| formula | space group | case | functional | remark | result |
|---|---|---|---|---|---|
| VBN2 | R3m, No. 160 | - | DFT-r2SCAN | - | net spin moment 0.00 μ_B/atom |
| GaNbO3 | C2/m, No. 12 | - | DFT-r2SCAN | - | E_form -2.31 eV/atom |
| MgGeO2(OH)2 | P21 | - | HSE06+D3 | - | calculated minimum direct band gap 5.71 eV; crystal density 4.43 g cm⁻³; energy relative to competing phases 38 meV atom⁻¹ |
| La2CoGa6 | Fm-3m | - | DFT-r2SCAN | - | shear elastic modulus 43 GPa; Young's modulus (Y) 108 GPa |
| KCuS | P63/mmc, No. 194 | - | a photovoltaic cell's simulation (drift-diffusion, with HSE06's gap and AMSET on r²SCAN's bands) | - | optical-to-electrical conversion efficiency under 450 nm laser irradiation 38.4 %; FF (laser, λ = 450 nm) 84 %; zero-bias spectral responsivity (SR) at a laser wavelength of 450 nm 359 mA/W; Voc (450 nm laser) 1.27 V |
| Cu2Mo2S5 | P-1, No. 2 | - | r²SCAN+rVV10 | - | crystal density 5.19 g cm⁻³; energy relative to competing phases 31 meV atom⁻¹; cohesive energy 4.67 eV/atom; total DOS at the Fermi energy 0.11 per eV per atom |
| Fe2Ga3 | P-3m1 | - | DFT-r2SCAN | the magnetic order is undecided | largest site-resolved magnetic moment 2.44 μ_B; magnetization 0.00 T; absolute spin polarisation at the Fermi level 0.00 %; energy gain of the FM state over the most stable alternative spin configuration -2 meV per magnetic atom |
| Na3Co4Sn13 | Pm-3n, No. 223 | - | DFT-r2SCAN | - | crystal density 7.02 g cm⁻³; energy relative to competing phases 109 meV atom⁻¹; cohesive energy 3.21 eV/atom; total DOS at the Fermi energy 0.47 per eV per atom |
| TiMo4Ga2 | Pmm2, No. 25 | - | DFT-r2SCAN | - | E_form -0.28 eV/atom |
| LaCu5Si | Cm | no spin | DFT-r2SCAN | - | E_form -0.26 eV/atom |
| MnGeSi2N5 | P-1, No. 2 | - | DFT-r2SCAN | - | calculated minimum direct band gap 2.07 eV |
| Ti3V10O16 | Pm-3n, No. 223 | - | r²SCAN+U, by a search for non-collinear orders | - | M_tot (noncollinear) 0.00 μB per formula unit |